DFT results

[r2SCAN meta-GGA] Mg14NiSn [Amm2]: zz component of the Ni electric-field-gradient tensor in its principal axis system = -0.86 ×10²¹ V/m², η_Q(Ni) = 0.71, Ni NQCC (absolute value) = 3.39 MHz, highest-frequency Ni NQR line = 1.83 MHz, zz component of the Sn electric-field-gradient tensor in its principal axis system = 5.94 ×10²¹ V/m², η_Q(Sn) = 0.22